First-principles data

GGA-PBEsol gives CrCoPt6 (P4mm) a DOS near EF (about ±0.4 eV) of 1.304 states/eV per atom, an isotropic shear modulus μ (Hill approximation) of 110.3 GPa, a Young's modulus E in the Hill approximation of 290.1 GPa, a stiffness matrix element C11 of 372.8 GPa, a stiffness matrix element C12 of 209.2 GPa and a stiffness matrix element C13 of 205.0 GPa. LDA (VWN) gives AlTa4W5 (P4/mmm, No. 123) a DOS near EF (about ±0.2 eV) of 0.725 states/eV per atom.